Calculated properties

## La<sub>2</sub>Pd<sub>2</sub>SiAs (space group #187), pressurized to 2 GPa
rVV10 results
calculated VBM–CBM gap: 0.0 eV

## TaRuZnNi (space group #47)
LDA results
volume per atom: 13 A^3/atom

## Ru<sub>2</sub>Ir<sub>3</sub>Ag (space group #123)
MACE-MPA-0 (machine-learned potential) results
elastic stiffness c44: 90.32 GPa
VRH Poisson's ratio: 0.292
longitudinal wave velocity of the polycrystalline aggregate: 5.021 km s⁻¹
S-wave velocity of the polycrystalline material: 2.721 km s⁻¹
Debye temperature Θ<sub>D</sub> from the average sound velocity: 368.5 K

## RbBeBr<sub>3</sub> (space group #36)
PBEsol results
CBM effective mass: 0.35 mₑ